Calculations on Al(CH3)Cl adsorbed on Al-terminated Al3Ta(110) with rev-vdW-DF2 yield a closest Al(ads)–Ta(surf) contact of 2.69 Å, a shortest Al(adsorbate)–Al(surface) bond length of 2.87 Å, a closest Cl(ads)–Al(surf) contact of 2.41 Å, an aluminum–carbon bond length in the adsorbate of 1.97 Å, a carbon–hydrogen bond length in the adsorbate of 1.10 Å and an aluminum–chlorine bond length in the adsorbate of 2.36 Å.